Compound	System	Method	Remark	Result
low-cristobalite SiO₂(101) (single-silanol coverage: 4.9 nm⁻²)	band of the O-C stretch of CH3 bonded to O (the lower in wavenumber of 2 such; one mode per cell) at the reacting site after the step O-Hf(OMe)3* → O-HfH(OMe)2* + H2C=O (earlier: Hf(OMe)4 monomer binds at O-H and loses OMe as MeOH), cell covering 1.6 square nanometres	r2SCAN+rVV10	not checked against measurements; the product may have lower forms	infrared intensity (per cell, field normal to the surface) 2.2 km/mol
Ga atom inserted into amorphous Ni₅₀Ta₅₀	initially placed in the largest voids and relaxed, averaged over sites	PBEsol on r2SCAN geometries	not checked against measurements; a learned potential made the glass	solution energy (against bulk Ga) -0.05 eV
isolated Ru adatom on graphene under 1.5% biaxial tensile strain	-	r2SCAN+rVV10	this method missed its lab check on metal adatoms	adsorption energy from the free atom (negative if bound) -1.595 eV
V_N–H complex near the Al₂SiO₅/GaN(0001) interface	0.8 Å from the Al₂SiO₅/N-face GaN(0001̄) interface (interface 2), on the GaN side	HISS	one site in one model; includes a wider rearrangement of the stack; its depth differs with its charge; not checked against measurements	binding energy (positive if bound) relative to a free H atom (charge 0 before and after) 3.04 eV; binding energy (positive if bound) relative to a free H atom (Fermi level at the CBM of GaN) 3.04 eV
hydroxylated monoclinic HfO2(-111), with 2.3 terminal OH and 2.3 bridging OH per nm²	surface O atom (bonded to H and Hf, and to Hf of the adsorbate; accepting an H bond from O; 0.1 Å above the adsorbate-free surface's top heavy atom) beside intact adsorbed Hf(OiPr)4, coverage 0.57 per nm²	r2SCAN+rVV10	-	bond length O-H 0.96 Å; bond length O-Hf 2.11 Å; bond length O-Hf (to the adsorbate) 2.27 Å; hydrogen-bond length from H to its acceptor (accepted from O) 2.11 Å
wurtzite gallium mononitride	F-Li pair (F_N–Li_Ga), charge 0, atom: N with 3 Ga at 1.88 to 1.90 Å and 1 Li at 1.97 Å, 2.0 Å from the defect	PBEsol ΔSCF on r2SCAN geometries	such values missed their lab check	core-level N 1s binding-energy shift (relative to the perfect crystal) -1.01 eV
amorphous In-Ga-Zn oxide (In:Ga:Zn = 2:1:3)	O atom (bonded to 1 In, 1 Ga and 2 Zn at 1.94 to 2.27 Å), defect-free, quenched sample 6	r2SCAN meta-GGA	such values missed their lab check; a learned potential made the glass; the sign means little, as η is near 1	quadrupole coupling C_Q of ¹⁷O 1.97 MHz; field-gradient asymmetry η 0.96
an extra Pt atom in amorphous Si2N2O	mean over cells' lowest sites	r2SCAN meta-GGA	not checked against measurements; a learned potential made the glass; the guest binds to a flaw of the glass in some cells; charge or spin leaves the guest in some cells; inside a band	transition level above valence band (+3/+2) -1.42 eV
transition state for the gas-phase protolysis reaction WOF₄ + HBr → WOBrF₃ + HF	singlet-state reaction	ωB97X-D3(BJ)	-	magnitude of the imaginary frequency 419 cm-1; total Hirshfeld charge on the first reactant's atoms 0.02 e
amorphous InGaZnO4	O atom (of those within 4 Å) whose 1s level changes most at an O vacancy (charge +2)	r2SCAN with half a core hole	such values missed their lab check; a learned potential made the glass; some sites include a lasting rearrangement of the glass	shift of the centroid of the O K-edge absorption (relative to the same atom without the defect, mean over 71 sites) -0.16 eV; shift of the centroid of the O K-edge absorption (relative to the same atom without the defect, lowest of 71 sites) -0.80 eV; shift of the centroid of the O K-edge absorption (relative to the same atom without the defect, highest of 71 sites) 0.54 eV; scatter (1σ) of the shift of the centroid of the O K-edge absorption (over 71 sites) 0.31 eV; shift of the centroid of the O K-edge absorption (relative to the same atom without the defect, mean over the 5 sites where it's bonded to 2 In and 1 Ga) -0.28 eV
polar orthorhombic ZrO₂ (space group Pca2_1) with 6.25% of the cations replaced by Y and 6.25% by Nb	+2% biaxial strain relative to the polar phase's (001) plane, lowest-energy orientation for this phase, one Zr₂₈Y₂Nb₂O₆₄ SQS cell	r2SCAN+rVV10	-	effective coordination number of O 3.3; mean bond length of O 2.146 Å
Ir(acac)(CO)₂* = Ir(CO)₂* + acac* on Ir(211) (O precoverage 7.7 nm⁻²)	1.82 nm² cell, acac: acetylacetonate	harmonic transition-state theory on rev-vdW-DF2	this method missed its lab check on clean surfaces' barriers; an adsorbed state may be short-lived; it may split as it lands; may be too fast, as any rise to the separated fragments isn't counted	log10 of the forward rate constant in s⁻¹ (200 °C) 5.9; log10 of the forward rate constant in s⁻¹ (300 °C) 7.2; log10 of the forward rate constant in s⁻¹ (400 °C) 8.2
amorphous Ga-Zn mixed oxide with a molar Ga-to-Zn ratio of 5:1	O atom (neighbours Zn at 1.89 Å (which has 3 O), Ga at 1.91 Å (5 O), Ga at 1.94 Å (6 O)), quenched sample no. 6, free of defects, convolved with a 1 eV broadening function, energies calibrated on the observed peak of ZnO	LAK with a full core hole on r2SCAN geometries	not checked against measurements; a learned potential made the glass	peak cross-section of the O K-edge absorption (1st of 4 peaks) 0.95 Mb; peak cross-section of the O K-edge absorption (2nd of 4 peaks) 0.76 Mb; peak cross-section of the O K-edge absorption (3rd of 4 peaks) 0.80 Mb; peak cross-section of the O K-edge absorption (4th of 4 peaks) 0.31 Mb
bare β-Si3N4(0001)	surface N atom (bonded to 2 Si, and to Si of the adsorbate; 0.2 Å below the adsorbate-free surface's top heavy atom) beside reacted SiHMe3 (split into C2H7Si (on N and Si) and CH3 (on Si)), coverage 0.67 per nm²	HSE06 ΔSCF on r2SCAN+rVV10 geometries	its lab check passed, but had no case like this; the surface is metastable, as it has a lower form; other products may be lower	core-level N 1s binding energy (from the vacuum level of the adsorbate-free surface, calibrated to one measured line) 403.46 eV; core-level N 1s binding-energy shift (relative to the substrate's own line) 0.80 eV
the aqueous cleavage of the Si-H bond of Si(SiH3)F2-H (a cluster model of silicon) by NH2O⁻	3 further explicit waters, etchant at 1 mol/L, associative path	ωB97M-V/C-PCM//B3LYP-D4	this method missed its lab check	Gibbs energy barrier at 25 °C (largest rise from the reactants or any minimum reached first, even off the path) 61.2 kJ/mol; log10 of the Eyring rate per bond in s⁻¹ (25 °C, 1 mol/L of etchant) 2.1
cubic aluminium antimonide	O replacing Sb (O_Sb), charge state -1, O relaxed off-center	r2SCAN + T-matrix	not checked against measurements; the defect's scattering is probably a little low; a charged defect's resonance can depend on the cell's size	lowest resonant phonon-scattering frequency (sharp or broad, from the scattering phase shifts) 3.1 THz